DFT results

YbAuSb (P6_3mc) by r²SCAN -> vibrational free energy (50 K) 13 meV/atom, vibrational free energy (100 K) 4 meV/atom, vibrational free energy (200 K) -32 meV/atom, vibrational free energy (298 K) -79 meV/atom, vibrational free energy (600 K) -268 meV/atom, vibrational free energy (1000 K) -579 meV/atom
GdBi2O4Cl (P4/mmm) by r²SCAN -> rms displacement along one axis at 0 K (Gd) 0.032 Å, rms displacement along one axis at 0 K (Bi) 0.030 Å, rms displacement along one axis at 0 K (O) 0.056 Å, rms displacement along one axis at 0 K (Cl) 0.066 Å
bismuth diselenide (C2/m), mobile holes (h⁺) by r²SCAN+SOC (remark: The undoped crystal's own electrons and holes change the coefficient by 10 μV/K or more up to 10¹⁸ per cm³ at 600 K and up to 10¹⁹ at 900 K, and the second set's often at heavier doping and lower temperature too. Those values hang on the gap, and on giving electrons and holes the same relaxation time. r2SCAN usually makes a gap too narrow. HSE06 gives these bands a gap of 0.99 eV) -> Seebeck coefficient at 600 K (doping 1e+18 per cm³) 668 μV/K, Seebeck coefficient at 600 K (doping 1e+19 per cm³) 483 μV/K, Seebeck coefficient at 600 K (doping 1e+20 per cm³) 299 μV/K, Seebeck coefficient at 600 K (doping 1e+21 per cm³) 143 μV/K
Ga3AlN4 (P-43m) by r²SCAN -> largest longitudinal e 0.46 C/m², largest longitudinal d 1.4 pC/N, largest shear d 2.3 pC/N, size of hydrostatic d 0.0 pC/N, largest longitudinal g 16.2 mV m/N, largest thickness coupling k2 0.6 %